Calculated properties

PBEsol run on Si: the Si(001) surface with 1 Ge and 3 H added, structure 6766b7 finished: total energy change from the initial state = -0.19 eV